Task: estimate the PBEsol on HSE06 geometries result for the point defect P(N) in α-gallium mononitride (charge +1, spin 1/2, about C1 symmetry, nucleus: Ga with 3 N at 1.92 to 1.93 Å and 1 P at 2.23 Å, 2.23 Å from the atom with the most spin).
Answer: quadrupole coupling eQVzz/h of ⁶⁹Ga 7.63 MHz and net spin on the atom (in its Voronoi cell) 0.004 electrons

Q: What does HSE06 give for Cr on Ga's site in beta-Ga2O3 in C2/m (charge +2, spin 1/2, on the Ga site with 4 O at a mean 1.84 Å, about Cs symmetry, nucleus: Ga with 6 O at 1.91 to 2.14 Å, 3.4 Å from the atom with the most spin, mean of 2 alike)?
A: The quadrupole coupling eQVzz/h of ⁶⁹Ga is 24.2 MHz, the field-gradient asymmetry η is 0.41 and the net spin on the atom (in its Voronoi cell) is 0.001 electrons.